First-principles data

zirconium disulphide (ZrS2) [Pbca, #61] by r2SCAN -> a-axis length 6.188 angstrom, b-axis lattice constant 12.10 angstrom, c-axis lattice parameter 6.450 angstrom, theoretical density 4.271 g/cc, mean NN distance 2.541 angstrom; vs expt.: ZrS2 (hexagonal, P-3m1): density = 3.82 g/cm³ (theoretical density)